Calculated properties

formula  system  theory  highest harmonic wavenumber [cm-1]
aqueous [Hf(C2H4NO2)(C2H5NO2)(OH)(H2O)3]²⁺ ion  pentagonal bipyramidal, singlet, ligand bound by 1 amine N and 2 carboxyl O, protonated at amine N; ligand, in any protonation state: glycinate  B3LYP-D4/C-PCM with no outer waters  3900
aqueous species Cr(C10H12N2O8)⁻  distorted octahedral, quartet, ligand bound by 2 amine N and 4 carboxyl O; ligand, in any protonation state: ethylenediaminetetraacetate  B3LYP-D4/C-PCM with no outer waters  3148
[Ag(C10H12N2O8)(H2O)]³⁻(aq)  roughly trigonal bipyramidal, singlet, ligand bound by 2 amine N and 2 carboxyl O; ligand, in any protonation state: ethylenediaminetetraacetate  B3LYP-D4/C-PCM with no outer waters  3313